Computed values

Formula; Space group; System; Functional; Remark; Result; observed
C5H5NO; P41212; at 4 GPa; r2SCAN+rVV10; -; calculated minimum direct band gap 3.401 eV; -
CsO4Cl; P42/nmc; -; PBEsol; -; ΔHf -0.8 eV per atom; CsO4Cl (Pnma): formation enthalpy -0.7654 eV/atom (298 K)
MgHg2S3; Cc; -; CAM-B3LYP; -; calculated band gap 4.2 eV; -
BaSrScFeO6; F-43m; on the lattice of BaSrScTiO6; TASK; -; largest atomic spin magnetic moment 2.930 Bohr magnetons; -
HfSn2TiS8; C2/m; +1.2% biaxial strain in the (001) plane; PBEsol; -; "elastic strain energy 1.677 meV/atom; average in-plane stress (tensile positive) 1.052 GPa"; -
Sn3Pt2Te10; P-3m1; -; HSE06+D3(BJ); doubtful: it includes the strain energy of another functional's geometry; ΔHf -0.3 eV per atom; -
Ni4FeGa5; P4/mmm; -; r2SCAN; doubtful: the result may have an error that comes from the set-up or the analysis; average distance from the Ni site to the atoms in its nearest-neighbour shell 2.597 angstrom; -
CaSnO3; R-3; -; AM05; -; "C33 160.9 GPa; C44 53.95 GPa; Poisson's ratio (Hill) 0.303; polycrystalline longitudinal sound velocity 6.258 km s⁻¹; isotropic aggregate VS 3.326 km s⁻¹; Debye temperature (elastic) 462.7 K"; CaSnO3 (orthorhombic, Pnma): longitudinal speed of sound 6.97 km/s (polycrystal), transverse speed of sound 4.02 km/s (polycrystal)